- NbSeSI2 (P-1): OFR2 me* 1.26 m_0
- Sr2Cu3Al6 intermetallic (P31m, #157), point defect Va_Cu⁰, 33-site supercell, all Δμ = 0 relative to the elemental phases: PBEsol ΔEf 0.93 eV
- PtAg5 intermetallic (P-6m2, #187), point defect Au_Ag (site 2 of 3), 1 of 20 replaced: SevenNet-0 (machine-learned potential) substitutional energy -0.19 eV
- tin zirconium bromide SnZrBr6 (C2/m, #12): HSE06+D3 calculated bandgap 2.65 eV